| formula | symmetry | theory | result |
|---|---|---|---|
| LaBi2O4Cl | P4/mmm | r2SCAN | electronic dielectric constant 5.25 |
| F1 O7 Ta3 | Amm2 | r2SCAN | electronic dielectric constant 4.47 |
| sodium copper zirconium sulfide (NaCuZrS3) | Cmcm | r2SCAN | electronic dielectric constant 7.97 |
| TiOF2 (titanyl fluoride) | Pm | r2SCAN | electronic dielectric constant 3.43; min. optical phonon freq. 98 1/cm; max. Gamma-point phonon frequency (incl. LO/TO splitting) 1032 1/cm; maximum principal refractive index n_max 2.10; largest principal value of Z*(Ti) 8.36 e |
| CaGeP2S6 | Pc | r2SCAN | electronic dielectric constant 6.20 |
| NaBiF6 (sodium hexafluorobismuthate) | R-3 | r2SCAN | electronic dielectric constant 2.08; wavenumber of the lowest optical phonon at the Γ point 87 1/cm; max. Gamma-point phonon frequency (incl. LO/TO splitting) 598 1/cm |
| CaV2O6 | C2/m | r2SCAN | electronic dielectric constant 3.74; min. optical phonon freq. 113 1/cm; max. Gamma-point phonon frequency (incl. LO/TO splitting) 1051 1/cm; maximum principal refractive index n_max 2.07; largest principal value of Z*(V) 5.83 e |
| Li2B4O7 | I41cd | r2SCAN | electronic dielectric constant 2.56 |